Computed values

crystal  symmetry  system  functional  shortest Re–N bond length, q = +4 [Å]  Δr(Re) from the lattice site, q = +4 [Å]  shortest Re–N bond length, q = +3 [Å]  Δr(Re) from the lattice site, q = +3 [Å]  shortest Re–N bond length, q = +2 [Å]  Δr(Re) from the lattice site, q = +2 [Å]
wurtzite GaN  P63mc  Re on Ga's site  HSE  1.80  0.03  1.86  0.05  1.91  0.06